Simulation summary

Formula	Case	Theory	Remark	Vertical ionization energy [eV]	Adiabatic ionization energy [eV]	Vertical electron affinity [eV]	Adiabatic electron affinity [eV]	Anion vertical detachment energy [eV]
gaseous AlMe(SMe)	name: (methanethiolato)(methyl)aluminium	PBE0-D3(BJ)//ωB97X-D3(BJ)	not checked against measurements	7.35	6.56	0.90	1.29	1.57